Simulation summary

MACE-MPA-0 (machine-learned potential) gives trigonal KNaCu2Te2 (P-3m1, trigonal) a lowest zone-center optical phonon frequency (negative if imaginary) of 33.19 cm⁻¹. r2SCAN+SOC predicts that hexagonal Nb4SnC2P (P-6m2, hexagonal) has a density of states within about 0.4 eV of the Fermi energy of 0.415 states/eV per atom. DFT-HSE06 gives the rhombohedral Ti2GeN(11-20) surface (R-3m, rhombohedral) (7.5 Å slab) a calculated band gap of 0.00 eV. DFT (LDA) gives the orthorhombic V2FeGa(110) surface (Ama2, orthorhombic) (9.3 Å slab) (remark: doubtful: it includes the strain energy of another functional's geometry) a surface energy of 2.93 J/m².